formula, space group, system, method, remark, result
the gas-phase reaction [ZrMe4]2 → 2 ZrMe4, -, -, PBE0-D3(BJ), not checked against measurements, "dissociation enthalpy at 298 K 41.2 kJ mol⁻¹; reaction entropy change at 298 K, 1 bar 196 J/(mol K)"
indium gallium zinc oxide InGaZnO4, P2/m, "complex formed by a Si-on-Ga substitution and a Li-on-Zn substitution (Si_Ga–Li_Zn), Ga and Zn ordered in rows, charge 0, C1 symmetry, local vibrational mode: the 4th highest of 4", r²SCAN, -, proportion of the vibrational mode's kinetic energy localised on the silicon of the defect 0.28; fraction of the mode's kinetic energy on one O atom 1.69 Å from the defect Si atom 0.26; fraction of the mode's kinetic energy on one O atom 1.67 Å from the defect Si atom 0.25; mode kinetic energy fraction on O at 1.64 Å from the defect Si atom (higher value of 2 such neighbors) 0.08; KE(O)/KE(mode) for O at 1.64 Å from defect Si (lower ratio of 2 such atoms) 0.06
bare Cu(111) slab, -, "reaction Ru(EtCp)2 → C14H17Ru* + H* (by C-H scission; Ru(EtCp)2 = bis(ethylcyclopentadienyl)ruthenium) at a full inhibitor layer of ethanethiol (bound by EtSH → C2H5S* + ½ H2; 6.1 per nm²), less one molecule per cell,, 1.48 nm² cell, gas at 10 Pa", transition-state theory on r²SCAN+rVV10, not checked against measurements; with estimated vibrations, "activation energy of the reaction from the adsorbed state, from the local Arrhenius slope at 250 °C 1.35 eV; log10(A / s⁻¹) for the reaction from the adsorbed state at 250 °C 13.9; log10 of the first-order rate constant for reaction of the adsorbed species, in s⁻¹, at 250 °C 0.9; log10 of the back-reaction rate constant in s⁻¹ at 250 °C 7.1; log10 of the reaction probability per impingement at T = 250 °C -10.9"
gaseous BMe2I, -, name: iododimethylborane, CCSD(T)//ωB97X-D3(BJ), -, vertical ionization potential 9.36 eV; adiabatic ionization energy 9.18 eV
"BF3 adsorbed on hydroxylated monoclinic HfO2(-111), with 2.3 terminal OH, 2.3 bridging OH and 2.3 H2O per nm²", -, "coverage 0.76 per nm², intact", rev-vdW-DF2//r²SCAN+rVV10, not checked against measurements; a bond of the surface opens, "electronic adsorption energy ΔE_ads, exothermic negative -1.71 eV"
bare Ru(0001), -, "reaction Ru(dmbd)(CO)3 → C9H9O3Ru* + H* (by C-H scission; Ru(dmbd)(CO)3 = tricarbonyl(2,3-dimethylbutadiene)ruthenium) at a full inhibitor layer of trimethoxy(propyl)silane (bound by Si(nPr)(OMe)3 → SiC6H15O3* + ½ H2; 1.9 per nm²), 1.57 nm² cell, gas at 10 Pa", transition-state theory on rev-vdW-DF2//r²SCAN+rVV10, "not checked against measurements; an unconfirmed saddle; the inhibitors move aside, over an unknown barrier; with estimated vibrations", "activation energy of the reaction from the adsorbed state, from the local Arrhenius slope at 250 °C 1.47 eV; log10 of the first-order rate constant for reaction of the adsorbed species, in s⁻¹, at 250 °C -2.5; log10 of the back-reaction rate constant in s⁻¹ at 250 °C 6.9; log10 of the reaction probability per impingement at T = 250 °C -18.0"
4H-SiC, P63mc, "As on Si's site next to a vacancy of C, in its lowest form at each charge", DD-r²SCAN, not checked against measurements, "charge-state +1 relaxation volume, Fermi level pinned to the valence band edge 1.4 Å³; relaxation volume ΔV_rel of the +1 charge state, Fermi energy at the conduction band edge 1.9 Å³; rate of change of the formation energy with equibiaxial tensile strain in (001), charge +1, Fermi level at the top of the valence band 121 meV/%; strain sensitivity of the charged-state formation energy at the VBM, q = +1, uniaxial tensile stress along [100], signed per unit tensile strain 48 meV/%"
Rh, Fm-3m, "randomly placed interstitial H atoms, 2.9 per 100 lattice sites", GGA-PBEsol, -, typical H–H nearest-neighbor distance 4.49 angstrom; typical nearest-neighbor distance from H to Rh 1.92 angstrom; typical Rh–Rh nearest-neighbor distance 2.65 angstrom
"model SiOCH: methylated a-SiO2, 2.8 Si-CH3 nm⁻², 1.4 OH nm⁻²", -, "1-hexyne adsorbed, 1.45 nm² cell", transition-state theory on optB88-vdW//r²SCAN+rVV10, not checked against measurements; one patch of a glass that a learned potential made; the slab may have a lower form, Arrhenius desorption activation energy of the intact molecule at 250 °C 0.87 eV; log10 k_des (k_des in s⁻¹) for desorption of the intact molecule at 150 °C 6.8; log10 k_des (k_des in s⁻¹) for desorption of the intact molecule at 250 °C 8.8; log10 k_des (k_des in s⁻¹) for desorption of the intact molecule at 350 °C 10.1; log10 k_des (k_des in s⁻¹) for desorption of the intact molecule at 450 °C 11.1
wz-GaN with a cation-site Sc concentration of 8.33%, -, "(0001) film at -1% biaxial strain, one quasi-random Ga44Sc4N48 cell", r²SCAN+rVV10, this method missed its lab check, "ε_∞ perpendicular to c 5.42; ε_∞,∥ 5.65"
wurtzite GaN, P63mc, "vacancy of N, charge 0, spin 1/2, about Cs symmetry, nucleus: Ga with 4 N at 1.94 to 1.95 Å, 5.57 Å from the atom with the most spin, mean of 4 alike", DD-PBE0 on HSE06 geometries, -, integrated spin magnetization in the atom's Voronoi volume 0.006 electrons
β-Si3N4(0001) covered with NH2 (6.0 nm⁻²) and NH (6.0 nm⁻²), -, "band of the symmetric C-H stretch of CH3 bonded to O (one mode per cell) at the reacting site after the step N-H* + Hf(MeCp)2Me(OMe) → N-Hf(MeCp)2(OMe)* + CH4, 1.5 nm² cell", GGA-PBEsol, "not checked against measurements; the product may have lower forms; rough, from few k-points", IR intensity per cell summed over both in-plane directions 120 km/mol
SiCl2N(C(CH3)(NCH3))(CH3)* → Me-amd* + SiCl2* on the Ru/Si-terminated (110) surface of CsCl-type RuSi, -, "Me-amd: N,N'-dimethylacetamidinate", r²SCAN+rVV10//rev-vdW-DF2, not checked against measurements, reaction energy at infinite separation of the adsorbed species 0.13 eV
MoO3(C3H4O3)²⁻ ion in water solution, -, "trigonal bipyramidal, singlet, ligand bound by 1 alcohol O and 1 carboxyl O; ligand, in any protonation state: L-lactate", ωB97M-V/SMD//B3LYP-D4 with 12 explicit outer waters, -, net IAO charge on the outer-sphere waters -0.52 e
trisilylamine adsorbed on bare β-Ga2O3(010), -, "coverage 0.73 per nm², reacted: split into Si3NH8 (on Ga and O) and H (on Ga), 1 Si-H bond opened", r²SCAN+rVV10, "not checked against measurements; the surface is metastable, as it has a lower form; other products may be lower", "reaction energy for chemisorption from the gas, with reaction at the surface (negative = exothermic) -3.66 eV"
the aqueous cleavage of the Si-Si bond of SiH2(SiH3)-SiH3 (a cluster model of silicon) by acid hydrolysis with H3O⁺, -, "3 further explicit waters, etchant at 1 mol/L, direct path with no adduct", ωB97M-V/C-PCM//B3LYP-D4, "this method missed its lab check; probably too high, as the hydronium must stay beside the bond", "Gibbs free energy of the reactant complex relative to the separated reactants at 25 °C 42.8 kJ mol⁻¹; G(TS) − G(separated reactants) at 25 °C for forming Si-O, breaking Si-Si and transferring 2 H 185.3 kJ mol⁻¹; Gibbs energy ΔG of the post-reactive complex relative to the reactants at infinite separation (25 °C) -13.1 kJ mol⁻¹"